formula & case & functional & remark & result \\
\hline
OH-terminated amorphous Al$_{2}$O$_{3}$ (7.2 OH nm⁻²) & inhibitor layer of 1,2,4-triazole (bound by triazole + OH* → C2H2N3* + H2O), in-plane cell area 1.11 nm² & ωB97M-V//r2SCAN+rVV10 & r2SCAN+rVV10 missed its lab check on layers' densities and losses; one patch of a glass that a learned potential made; sensitive to the site; some protons have moved; the slab has a lower form & reaction energy per added molecule (from 0 to 0.9 per nm²) -0.63 eV; reaction energy per added molecule (from 0.9 to 1.8 per nm²) -0.56 eV \\
bare monoclinic HfO$_{2}$($\bar{1}$11) substrate & ordered monolayer of the thiol C11H25NS (R-SH → RS* + H*, R = 11-aminoundecyl, H* on a surface anion) & optB88-vdW on rev-vdW-DF2 geometries & not checked against measurements; a small difference, which magnifies errors; at one density or more, protons moved, so the layer isn't quite the equation's product & reaction energy per added molecule (on going from 2.29 to 4.58 per nm², negative if favourable) -2.3 eV \\
bare Cu(100) & ordered monolayer of the phosphonic acid C2H7O3P (R-PO(OH)2 → RPO3H* + ½ H2, R = ethyl) & BEEF-vdW on rev-vdW-DF2 geometries & not checked against measurements; a small difference, which magnifies errors; at one density or more, a proton has passed between the heads, so the equation gives their average form & reaction energy per added molecule (on going from 4.51 to 5.26 per nm², negative if favourable) -1.2 eV \\
OH-terminated amorphous SiO$_{2}$ (4.1 OH nm⁻²) & inhibitor layer of (diethylamino)trimethylsilane (bound by SiMe3(NEt2) + H* → SiC3H9* + C4H11N), in-plane cell area 1.45 nm² & HSE06-D3(BJ)//r2SCAN+rVV10 & r2SCAN+rVV10 missed its lab check on layers' densities and losses; one patch of a glass that a learned potential made; the slab has a lower form & reaction energy per added molecule (from 0 to 0.7 per nm²) -1.16 eV; reaction energy per added molecule (from 0.7 to 1.4 per nm²) -1.16 eV; reaction energy per added molecule (from 1.4 to 2.1 per nm²) -0.91 eV; reaction energy per added molecule (from 2.1 to 2.8 per nm²) -0.76 eV; reaction energy per added molecule (from 2.8 to 3.4 per nm²) -0.43 eV \\
(110) face of bare tungsten & ordered monolayer of the sulfonic acid C12H26O3S (R-SO3H → RSO3* + ½ H2, R = dodecyl) & rev-vdW-DF2 & not checked against measurements; a small difference, which magnifies errors & reaction energy per added molecule (on going from 3.54 to 4.04 per nm², negative if favourable) -3.9 eV; reaction energy per added molecule (on going from 4.04 to 4.72 per nm², negative if favourable) -3.9 eV \\